DFT results

Q: What does vdW-DF2 give for the (100) facet of MgAuZn2 (I4/mmm, no. 139) (thickness t = 6.0 Å) (remark: doubtful)?
A: The electronic density of states near the Fermi level (within about 0.2 eV) is 0.426 states/eV per atom.

Q: What does PET-OMAD-S (machine-learned potential) give for ordered W0.75Mo0.25C (P-6m2, no. 187)?
A: The wavenumber of the lowest-lying optical phonon at the Brillouin zone centre (negative if imaginary) is 111.7 cm^-1.